Computed values

According to PBE0-D3(BJ)//ωB97X-D3(BJ), the encounter complex in the gas-phase protolytic reaction of SnCl4 with CH3OH yielding Sn(CH3O)Cl3 and HCl (singlet spin state) (remark: not checked against measurements) has an enthalpy relative to the separated reactants at 298 K of -35.9 kJ mol⁻¹. According to PW6B95-D3(BJ)//ωB97X-D3(BJ), the gas-phase adduct of Co(CO)3 with N2H4 preceding oxidative addition to form Co(NH2)2(CO)3 (doublet spin state) (remark: not checked against measurements) has an enthalpy relative to the separated reactants at 298 K of -63.2 kJ mol⁻¹. At the r²SCAN-D4//ωB97X-D3(BJ) level, the exit-channel complex of the gas-phase IrF6 + CH3 → IrF5 + CH3F abstraction (2S+1 = 3) (remark: not checked against measurements; strong spin-orbit coupling is left out) shows an enthalpy relative to the separated reactants at 298 K of -173.9 kJ mol⁻¹. According to PBE0-D3(BJ)//ωB97X-D3(BJ), an intermediate of the gas-phase ligand exchange NiCp2 + Al(CH3)3 → Ni(CH3)Cp + Al(CH3)2Cp (triplet, with both the old and the new bonds) (remark: not checked against measurements) has an enthalpy relative to the separated reactants at 298 K of 3.8 kJ mol⁻¹. At the PBE0-D3(BJ)//ωB97X-D3(BJ) level, the reactant complex of the gas-phase abstraction TiCpCl3 + SiH3 → TiCpCl2 + SiH3Cl (doublet spin state) (remark: not checked against measurements) shows an enthalpy relative to the separated reactants at 298 K of -8.0 kJ mol⁻¹. At the PBE0-D3(BJ)//ωB97X-D3(BJ) level, the gas-phase adduct of Ru(CO)4 with SiH2Cl2 preceding oxidative addition to form RuH(SiHCl2)(CO)4 (singlet spin state) (remark: not checked against measurements) shows an enthalpy relative to the separated reactants at 298 K of -30.4 kJ mol⁻¹. At the PW6B95-D3(BJ)//ωB97X-D3(BJ) level, the gas-phase adduct of Ru(CO)3 with CH3CH2I preceding oxidative addition to form Ru(C2H5)I(CO)3 (singlet spin state) (remark: not checked against measurements) shows an enthalpy relative to the separated reactants at 298 K of -113.7 kJ mol⁻¹. At the PBE0-D3(BJ)//ωB97X-D3(BJ) level, the product complex of the gas-phase reaction Hf(CH3O)(MeCp)2(CH3) + SiH3OH → Hf(OSiH3)(MeCp)2(CH3) + CH3OH (singlet; second reactant: a molecular model of a lone silanol, in its smallest model; surface modeled: silica) (remark: not checked against measurements) shows an enthalpy relative to the separated reactants at 298 K of -56.6 kJ mol⁻¹. According to PW6B95-D3(BJ)//ωB97X-D3(BJ), the reactant complex of the gas-phase ligand exchange WOF4 + AlH3 → WH(O)F3 + AlH2F (singlet) (remark: not checked against measurements) has an enthalpy relative to the separated reactants at 298 K of -92.8 kJ mol⁻¹. According to PBE0-D3(BJ)//ωB97X-D3(BJ), the gas-phase adduct of Co(CO)3 with HCl preceding oxidative addition to form CoHCl(CO)3 (doublet spin state) (remark: not checked against measurements) has an enthalpy relative to the separated reactants at 298 K of -14.7 kJ mol⁻¹. According to PBE0-D3(BJ)//ωB97X-D3(BJ), the complex between the products Ir(HCOO)(CO)3 and CH3CHCH2 of the gas-phase Ir(CH2CHCH2)(CO)3 + HCOOH protolysis (singlet spin state) (remark: not checked against measurements) has an enthalpy relative to the separated reactants at 298 K of -58.5 kJ mol⁻¹. At the PBE0-D3(BJ)//ωB97X-D3(BJ) level, the reactant complex of the gas-phase protolysis MoO2Cl2 + HCOOH → MoO2(HCOO)Cl + HCl (singlet) (remark: not checked against measurements) shows an enthalpy relative to the separated reactants at 298 K of -37.9 kJ mol⁻¹. According to r²SCAN-D4//ωB97X-D3(BJ), the reactant complex of the gas-phase abstraction Ru(dmbd)(CO)3 + Cl → Ru(CH3C(CH2)C(CH2)CH2)(CO)3 + HCl (doublet; dmbd: 2,3-dimethylbutadiene) (remark: not checked against measurements) has an enthalpy relative to the separated reactants at 298 K of -144.4 kJ mol⁻¹. According to PW6B95-D3(BJ)//ωB97X-D3(BJ), the product complex of the gas-phase ligand exchange HfCl4 + Si2H6 → HfHCl3 + SiH3SiH2Cl (singlet) (remark: not checked against measurements) has an enthalpy relative to the separated reactants at 298 K of 80.3 kJ mol⁻¹. At the PW6B95-D3(BJ)//ωB97X-D3(BJ) level, the entrance-channel complex of the gas-phase Al(CH3)3 + Si(OH)(OSiH3)3 → Al(CH3)2(OH) + Si(CH3)(OSiH3)3 reaction (singlet; second reactant: a molecular model of a lone silanol; surface modeled: silica) (remark: not checked against measurements) shows an enthalpy relative to the separated reactants at 298 K of -77.4 kJ mol⁻¹. According to PBE0-D3(BJ)//ωB97X-D3(BJ), the product complex of the gas-phase reaction Si(OCH3)3(CH2CH2CH3) + Si(OH)3(Si(OH)3) → Si(OCH3)2(Si(OH)3)(CH2CH2CH3) + Si(OH)3(OCH3) (singlet; second reactant: a molecular model of an oxygen vacancy, which is an Si-Si bond; surface modeled: silica) (remark: not checked against measurements) has an enthalpy relative to the separated reactants at 298 K of -74.5 kJ mol⁻¹. At the ωB97M-V//ωB97X-D3(BJ) level, the prereactive complex in the gas-phase abstraction reaction of RhCl(PF3)2 with CH3 forming Rh(PF3)2 and CH3Cl (doublet spin state) (remark: not checked against measurements) shows an enthalpy relative to the separated reactants at 298 K of -117.6 kJ mol⁻¹. According to ωB97M-V//ωB97X-D3(BJ), the pre-reaction complex of the gas-phase ligand exchange MoCl4 + SiH2I2 → MoCl3I + SiH2ClI (2S+1 = 3) (remark: not checked against measurements) has an enthalpy relative to the separated reactants at 298 K of -19.4 kJ mol⁻¹. According to ωB97M-V//ωB97X-D3(BJ), the reactant complex of the gas-phase addition WO2Cl2 + H2O → WO(OH)2Cl2 (singlet) (remark: not checked against measurements) has an enthalpy relative to the separated reactants at 298 K of -42.4 kJ mol⁻¹. According to ωB97M-V//ωB97X-D3(BJ), the pre-reaction complex of the gas-phase addition MoOCl4 + H2O → Mo(OH)2Cl4 (singlet spin state) (remark: not checked against measurements) has an enthalpy relative to the separated reactants at 298 K of -56.8 kJ mol⁻¹. According to ωB97M-V//ωB97X-D3(BJ), the product complex of the vapor-phase ligand redistribution MoO2F2 + AlH(CH3)2 → MoH(O)2F + Al(CH3)2F (singlet spin state) (remark: not checked against measurements) has an enthalpy relative to the separated reactants at 298 K of -181.7 kJ mol⁻¹. According to PW6B95-D3(BJ)//ωB97X-D3(BJ), the product complex of the gas-phase protolysis Pt(acac)2 + HCl → Pt(acac)Cl + Hacac (singlet; Hacac: acetylacetone (enol), acac: acetylacetonate) (remark: not checked against measurements) has an enthalpy relative to the separated reactants at 298 K of -50.3 kJ mol⁻¹. According to PBE0-D3(BJ)//ωB97X-D3(BJ), an intermediate of the gas-phase ligand exchange Al(CH3CH(CH3)O)(CH3)2 + BH3 → AlH(CH3CH(CH3)O)(CH3) + BH2CH3 (singlet spin state, old bonds retained alongside the new) (remark: not checked against measurements) has an enthalpy relative to the separated reactants at 298 K of -141.6 kJ mol⁻¹. According to PW6B95-D3(BJ)//ωB97X-D3(BJ), the encounter complex in the gas-phase protolytic reaction of AlH(CH3)2 with HCOOH yielding Al(HCOO)(CH3)2 and H2 (singlet spin state) (remark: not checked against measurements) has an enthalpy relative to the separated reactants at 298 K of -104.4 kJ mol⁻¹. At the PW6B95-D3(BJ)//ωB97X-D3(BJ) level, the product complex of the gas-phase ligand exchange BCl3 + Al(N(CH3)2)3 → BCl2N(CH3)2 + Al(N(CH3)2)2Cl (singlet) (remark: not checked against measurements) shows an enthalpy relative to the separated reactants at 298 K of -299.2 kJ mol⁻¹. At the ωB97M-V//ωB97X-D3(BJ) level, the product complex of the gas-phase abstraction Ni(tmeda)Cl2 + H → Ni(tmeda)Cl + HCl (doublet; tmeda: tetramethylethylenediamine) (remark: not checked against measurements) shows an enthalpy relative to the separated reactants at 298 K of -123.8 kJ mol⁻¹. At the PW6B95-D3(BJ)//ωB97X-D3(BJ) (ωB97X-V for some structures) level, a ligand-transfer intermediate in the gas-phase reaction MoOCl4 + AlH3 → MoH(O)Cl3 + AlH2Cl (singlet spin state, old bonds retained alongside the new) (remark: not checked against measurements) shows an enthalpy relative to the separated reactants at 298 K of -96.8 kJ mol⁻¹. According to PBE0-D3(BJ)//ωB97X-D3(BJ), the product complex of the gas-phase ligand exchange SiHCl3 + Al(N(CH3)2)3 → SiHCl2N(CH3)2 + Al(N(CH3)2)2Cl (singlet spin state) (remark: not checked against measurements) has an enthalpy relative to the separated reactants at 298 K of -169.7 kJ mol⁻¹. According to PW6B95-D3(BJ)//ωB97X-D3(BJ), the entrance-channel complex of the gas-phase MoOCl4 + Si(OH)(OSiH3)3 → MoO(OH)Cl3 + SiCl(OSiH3)3 reaction (singlet; second reactant: a molecular model of a lone silanol; surface modeled: silica) (remark: not checked against measurements) has an enthalpy relative to the separated reactants at 298 K of -74.5 kJ mol⁻¹. According to PW6B95-D3(BJ)//ωB97X-D3(BJ), the reactant complex of the gas-phase oxidative addition CoCp(CO) + NH3 → CoH(NH2)Cp(CO) (triplet) (remark: not checked against measurements) has an enthalpy relative to the separated reactants at 298 K of -49.1 kJ mol⁻¹. At the PBE0-D3(BJ)//ωB97X-D3(BJ) level, an intermediate of the gas-phase oxidative addition Ru(dmbd)(CO)2 + CH4 → RuH(dmbd)(CH3)(CO)2 (singlet, with both the old and the new bonds; dmbd: 2,3-dimethylbutadiene) (remark: not checked against measurements) shows an enthalpy relative to the separated reactants at 298 K of -25.1 kJ mol⁻¹. At the PBE0-D3(BJ)//ωB97X-D3(BJ) level, an intermediate of the gas-phase oxidative addition Ru(cod)(CO)2 + H2 → RuH2(cod)(CO)2 (singlet, with both the old and the new bonds; cod: 1,5-cyclooctadiene) (remark: not checked against measurements) shows an enthalpy relative to the separated reactants at 298 K of -54.8 kJ mol⁻¹.